DFT results

AmBa2O6Os (Fm-3m, cubic)
functional: r²SCAN
mean atomic volume: 15.2 Å3/atom

Cu4IrY5 (P4/mmm, tetragonal)
functional: r²SCAN
real part of the dielectric function at 633 nm: -2.6
ε_2 at 633 nm: 7.5

Fe2Ge3O8 (C2/m, monoclinic)
functional: HSE06
computed bandgap: 2.42 eV

Ag2Cl8Ir (C2/m, monoclinic)
functional: HSE06
computed bandgap: 0.95 eV

HfMnO4 (P2/c, monoclinic)
functional: r²SCAN+U
formation enthalpy: -2.82 eV/atom

Ni2Pt2Cu (Immm)
functional: r²SCAN
mean Bader effective charge Q_B of Ni: 0.30 e
mean Bader effective charge Q_B of Pt: -0.49 e
mean Bader effective charge Q_B of Cu: 0.38 e

B2Ba3S6 (C2/c, monoclinic)
functional: r²SCAN+rVV10
C46: -1.9 GPa

Au4Ca3Ge2 (C2/m, monoclinic)
functional: r²SCAN
ε_2^inter(0.5 eV): 58
ε_2^inter(0.75 eV): 34
ε_2^inter(1 eV): 25
ε_2^inter(1.25 eV): 23
ε_2^inter(1.5 eV): 20
ε_2^inter(2 eV): 16

Ba2NpO6Zr (C2/m, monoclinic)
functional: r²SCAN shifted to the HSE06 gap
direct-transition absorption onset at α = 1 × 10⁴ cm⁻¹: 4.02 eV
computed absorption onset relative to the band gap: 0.29 eV
direct-transition absorption onset at α = 10 × 10⁴ cm⁻¹: 4.60 eV
α_dir(589 nm): 0.00 per μm
ideal PCE at 0.5 μm absorber thickness (direct transitions only): 0.1 %

La2Pt9Rh (Cmmm, orthorhombic)
functional: r²SCAN
plasma frequency: 4.41 eV
√⟨v_F²⟩: 4.42 ×10⁵ m/s
ρλ: 11.9 ×10⁻¹⁶ Ω m²
lowest Drude plasma frequency: 3.83 eV
Drude plasma energy (maximum over directions): 5.30 eV
ρ_0λ along the best axis: 8.09 ×10⁻¹⁶ Ω m²

FeNi9Sn2 (P4/mmm, tetragonal)
functional: r²SCAN
formation enthalpy: -0.12 eV/atom

NdCl3·6H2O (P2/c, monoclinic)
functional: r²SCAN+rVV10
remark: 4f levels left out
energy above hull (E_hull): 0.0 meV per atom
D_calc: 2.42 g/cc
measured: density = 2.3 g/cm³ (298 K)

litidionite (CuKNaO10Si4)
functional: r²SCAN+U
magnetization: 0.051 T

Ag2AlZr2 (Cmmm, orthorhombic)
functional: r²SCAN
absorption cross section per particle volume (C_abs/V) for a small sphere immersed in water, 400 to 700 nm: 15 μm²/μm³
absorption cross section per particle volume (C_abs/V) for a small sphere immersed in water, 700 to 1350 nm: 5.0 μm²/μm³

Ce2AmBi3 (P-3m1)
functional: r²SCAN+rVV10
μ_Ce: 0.91 μB
μ_Am: 6.41 μB

C20H18O (P-1, triclinic)
functional: r²SCAN+rVV10
C 2p PDOS per atom integrated over occupied states: 2.8
band center ε_2p − E_VBM of occupied C states: -4.91 eV
H 1s PDOS per atom integrated over occupied states: 0.7
band center ε_1s − E_VBM of occupied H states: -5.58 eV
O 2p PDOS per atom integrated over occupied states: 4.6
band center ε_2p − E_VBM of occupied O states: -3.96 eV